Calculated properties

We ran r²SCAN with the coupling to phonons on Ni$_5$Be$_4$Si$_4$ (P$\bar{4}$3m) and found that its electronic specific heat coefficient γ calculated with r2SCAN is 21.85 mJ/(mol K²).
When Cs$_4$BaSr$_3$Sb$_3$AsO$_{12}$ (P3) is calculated with G0W0 with spin-orbit coupling, the calculated VBM–CBM gap is 5.02 eV.
We ran r²SCAN on the (101) surface of Hf$_2$TiPt$_3$Zn$_3$ (Pnma) and found that its WF is 4.22 eV.
When Ag$_2$Co$_2$In(PO$_4$)$_3$ (C2/c) is calculated with r²SCAN+U, the enthalpy of formation is -1.95 eV/atom.
We ran Boltzmann equation in r²SCAN on Cs5GeSb2As (Pnma) (temperature: 300) and found that its average κ$_L$ at room temperature (BTE, r2SCAN) is 0.19 W/(m·K), its κ$_{lat}$ along the lowest-conductivity axis (T = 300 K, BTE, r²SCAN) is 0.15 W/(m·K), its max/min LTC anisotropy at room temperature (DFT-r2SCAN + BTE) is 1.66, its mean phonon Γ/ω (r2SCAN, 300 K) is 7.8 % and its r2SCAN coherence fraction κ$_C$/(κ$_P$ + κ$_C$) at room temperature is 58 %.
When CaSnN2 (Fd-3m) is calculated with r²SCAN, the volume per atom is 13.0 A^3/atom.
When ZrNb$_8$ (R$\bar{3}$) is calculated with r²SCAN, the net spin moment is 0.00 μB per atom.
When Y4O5S (P-3m1) is calculated with HSE06, the calculated E$_g$^dir is 4.50 eV, the ρ$_{calc}$ is 5.24 g/cm³ and the signed distance to the hull of all other phases (positive above) is 45 meV per atom.
We ran AMSET without the carriers' screening of phonons (r²SCAN's bands fitted to HSE06's, with spin-orbit coupling) on CaPbSe$_2$ (P4/mmm) and found that its hole mobility at room temperature (AMSET) is 504 cm2/V·s, its p-type PF_max (AMSET, 300 K) is 2.8 μW/(cm K²), its AMSET-predicted Seebeck coefficient α at n$_h$ = 10¹⁹ cm⁻³ and T = 300 K is 80 μV K⁻¹, its maximum p-type thermoelectric figure of merit at room temperature (assumed κ$_L$) is 0.08, its second-best-axis μ$_p$ at room temperature computed with AMSET is 537 cm2/V·s and its polar optical phonon scattering rate of holes in the pure crystal at room temperature is 42.4 per ps.
We ran r²SCAN on HfTi$_4$InGaC$_3$ (R3m) and found that its ρ$_{calc}$ is 6.98 g/cm³, its signed distance to the hull of all other phases (positive above) is 14 meV per atom, its cohesive energy E$_c$ is 6.19 eV/atom and its D(E$_F$) is 0.27 per eV per atom.
We ran r²SCAN+U on NiCoO2 (P4/mmm) and found that its net spin moment is 0.00 μB per atom.
When K2Si4O9 (C2/m) is calculated with r²SCAN, the bulk modulus B$_0$ is 31 GPa.